DFT results

Formula, Case, Functional, Remark, Initial-state In 1s binding-energy shift (relative to its element's mean in the defect-free film) [eV], Initial-state In 1s binding-energy shift (relative to the same atom without the defect) [eV]
amorphous InGaZnO4 (cooled at 3 K/ps), "In atom (bonded to 6 O; 2.81 Å from the defect) at an O vacancy holding two H (charge +2; as one H on metal and a hydroxyl; the missing O was bonded to 3 Ga; nearest metals Ga at 1.6 Å, Ga at 2.1 Å, Ga at 2.7 Å, Ga at 2.9 Å and In at 3.4 Å)", r2SCAN, "not checked against measurements; a learned potential made the glass; includes a lasting rearrangement of the glass; without the cell's charged background, about 0.2 eV higher per unit of positive charge; with the core hole its sign may differ", -0.22, 0.19